Simulation summary

compound	system	functional	remark	transition-state destabilization relative to the clean surface, both energies referenced to the gas (positive = less stable) [eV]
Si2H6* scission to SiH3SiH2* + H* on Si-terminated IrSi (011) (axis convention b < a < c) precovered by 5.1 F nm⁻²	supercell area of 1.57 nm²	optB88-vdW//rev-vdW-DF2	the same calculation in rev-vdW-DF2 missed its lab check on clean surfaces' barriers; the clean surface's value is doubtful	-0.58
Co(CH2CHCH2)(CO)3_ads + H_ads → Co(CO)3_ads + CH3CHCH2_ads on mixed Co/Si-terminated CoSi(100) pre-covered with 15.4 H per nm²	supercell area of 1.56 nm²	RPBE//rev-vdW-DF2	the clean surface's value is doubtful; the barrier may be too low, as DFT didn't follow the whole path; only an estimate, as no saddle converged; the clean surface's cell may differ in width; further bonds break past the saddle; it binds differently on the clean surface	1.59